With HSE06 hybrid DFT, we obtain for Co$_2$NiIr$_2$Al$_5$ in P1 (P1-type ordering) (remark: doubtful: a missing or small moment may come from starting with too little spin, or none) a density of states within about 0.4 eV of the Fermi level of 0.255 states/eV per atom.

With GFN1-xTB (tight binding), we obtain for NbMoSe4 in R3m (at 2 GPa) a density of states within about 0.4 eV of the Fermi level of 0.524 states/eV per atom.

Calculations on CoAu$_2$CuGe$_2$ in C2/m (in the CoAu$_2$CuSn$_2$ lattice) with GGA-PBEsol yield a density of states within about 0.4 eV of the Fermi level of 0.716 states/eV per atom and a largest spin moment on one atom of 1.092 μB.

With r2SCAN meta-GGA, we obtain for ordered CoSe$_{0.5}$S$_{0.5}$ in P-3m1 a density of states within about 0.4 eV of the Fermi level of 0.719 states/eV per atom.

Calculations on FeCo$_2$B in Pnma (+1% equibiaxial strain in (100)) with GGA-PBEsol yield a density of states within about 0.4 eV of the Fermi level of 0.940 states/eV per atom, a spin polarisation near the Fermi level of -51.09 %, a largest spin moment on one atom of 2.273 μB, an energy relative to the unstrained cell of 1.261 meV/atom and a mean in-plane stress, positive in tension of 2.245 GPa.

With r2SCAN meta-GGA, we obtain for Zn3Ge in Immm a density of states within about 0.4 eV of the Fermi level of 0.279 states/eV per atom.

Calculations on HfV$_8$Mo$_2$W in P3m1 with r2SCAN meta-GGA yield a density of states within about 0.4 eV of the Fermi level of 0.706 states/eV per atom.

Calculations on Co8InSiAl6 in Fmmm with r2SCAN meta-GGA yield a density of states within about 0.4 eV of the Fermi level of 0.419 states/eV per atom, a spin polarisation near the Fermi level of 42.26 % and a largest spin moment on one atom of 0.554 μB.

With r²SCAN+D3(BJ), we obtain for Ca$_7$Bi$_3$O$_2$ in I4/mmm (+2.4% equibiaxial strain in (001)) a density of states within about 0.4 eV of the Fermi level of 0.417 states/eV per atom and a mean in-plane stress, positive in tension of 1.643 GPa.

With v2-sregTM, we obtain for Au$_2$Cu$_2$SnBi in Cmmm a density of states within about 0.4 eV of the Fermi level of 0.349 states/eV per atom.

With r2SCAN meta-GGA, we obtain for Rb$_2$MnFeC$_6$N$_6$ in Fm-3m ([111] axis strained uniaxially by -0.5%) a density of states within about 0.4 eV of the Fermi level of 0.257 states/eV per atom, a spin polarisation near the Fermi level of -99.98 %, a largest spin moment on one atom of 1.006 μB, an energy relative to the unstrained cell of 0.024 meV/atom and a uniaxial stress, positive in tension of -0.079 GPa.

Calculations on Zr3CrSe8 in P-3m1 with r²SCAN+rVV10 yield a density of states within about 0.4 eV of the Fermi level of 0.340 states/eV per atom, a spin polarisation near the Fermi level of 33.79 % and a largest spin moment on one atom of 3.011 μB.

Calculations on MgZr$_2$Pt$_9$ in P4/mmm (in the MgTi$_2$Pt$_9$ lattice) with SOGGA yield a density of states within about 0.4 eV of the Fermi level of 0.472 states/eV per atom.

Calculations on Hf$_4$TaSe$_8$Te$_2$ in P3m1 with r²SCAN+rVV10 yield a density of states within about 0.4 eV of the Fermi level of 0.266 states/eV per atom.

Calculations on CoPt4Ge3 in I4/mmm (on the lattice of CoPt4Cu3) with HSE06 hybrid DFT yield a density of states within about 0.4 eV of the Fermi level of 0.462 states/eV per atom and a largest spin moment on one atom of 2.179 μB.

Calculations on Ru$_5$Pt$_2$Si$_2$Ge$_2$ in P3m1 with MS0 yield a density of states within about 0.4 eV of the Fermi level of 0.667 states/eV per atom.

Calculations on Fe3PtNi12 in P4/mmm with r2SCAN meta-GGA yield a density of states within about 0.4 eV of the Fermi level of 0.766 states/eV per atom, a spin polarisation near the Fermi level of -59.15 %, a shear modulus (Hill average) of 99.61 GPa, a Young's modulus (Hill average) of 258.4 GPa, an elastic constant C11 of 294.1 GPa and an elastic constant C12 of 175.0 GPa.

With r²SCAN+SOC, we obtain for W$_5$MoN$_6$ in P3m1 (+2% equibiaxial strain in (0001)) a density of states within about 0.4 eV of the Fermi level of 0.664 states/eV per atom.

With r2SCAN meta-GGA, we obtain for PbMo$_6$C$_3$Ge$_4$ in R3m a density of states within about 0.4 eV of the Fermi level of 0.694 states/eV per atom.

With GGA-PBEsol, we obtain for Sc6Co3AsP2 in C2 (at 5 GPa) a density of states within about 0.4 eV of the Fermi level of 0.684 states/eV per atom.

With r²SCAN+SOC, we obtain for ordered Cd$_{0.5}$Hg$_{0.5}$Se in Imma a density of states within about 0.4 eV of the Fermi level of 0.203 states/eV per atom.

With MGGAC, we obtain for TaTiW$_2$Si$_4$C$_8$ in Cm a density of states within about 0.4 eV of the Fermi level of 0.319 states/eV per atom.

With r²SCAN+D3(BJ), we obtain for VMoWReSe8 in Pmm2 a density of states within about 0.4 eV of the Fermi level of 0.421 states/eV per atom.

With r2SCAN meta-GGA, we obtain for ScTi$_2$Cr$_3$ in P4/mmm (+1.2% equibiaxial strain in (001)) (remark: doubtful) a density of states within about 0.4 eV of the Fermi level of 0.752 states/eV per atom, a spin polarisation near the Fermi level of -47.17 % and a largest spin moment on one atom of 3.442 μB.

Calculations on Ti$_3$Rh$_6$SnPb$_2$ in Immm (in the Ti$_3$Rh$_6$SnGe$_2$ lattice) with GGA-PBEsol yield a density of states within about 0.4 eV of the Fermi level of 0.528 states/eV per atom.

With GGA-PBEsol, we obtain for CoAl$_6$ in R-3m (opposite spins on successive (0001) layers) a density of states within about 0.4 eV of the Fermi level of 0.488 states/eV per atom and a largest spin moment on one atom of 0.528 μB.

Calculations on Ba4BiO6 in R-3c with GGA-PBEsol yield a density of states within about 0.4 eV of the Fermi level of 0.235 states/eV per atom, a shear modulus (Hill average) of 33.44 GPa, a Young's modulus (Hill average) of 87.71 GPa, an elastic constant C11 of 109.0 GPa, an elastic constant C12 of 55.52 GPa and an elastic constant C13 of 51.74 GPa.

Calculations on TaW$_2$SnS$_8$ in P3m1 ([11-20] axis strained uniaxially by +3%) with r²SCAN+D3(BJ) yield a density of states within about 0.4 eV of the Fermi level of 0.200 states/eV per atom, an energy relative to the unstrained cell of 9.727 meV/atom and a uniaxial stress, positive in tension of 5.324 GPa.

With vdW-DF-cx, we obtain for Ni2Au3CuSn6 in P-31m (P-31m order with 67% unlike pairs) a density of states within about 0.4 eV of the Fermi level of 0.410 states/eV per atom.

Calculations on Pd$_{12}$AuGe$_3$ in P4/mmm (in the Pd$_{12}$AuSn$_3$ lattice) with r2SCAN meta-GGA yield a density of states within about 0.4 eV of the Fermi level of 0.797 states/eV per atom.

With rSCAN, we obtain for BaFePtO6 in P-31c (no spin) a density of states within about 0.4 eV of the Fermi level of 0.685 states/eV per atom.

Calculations on Ti8C2N3 in C2/m (-0.75% biaxial strain in the (001) plane) with TM yield a density of states within about 0.4 eV of the Fermi level of 0.507 states/eV per atom.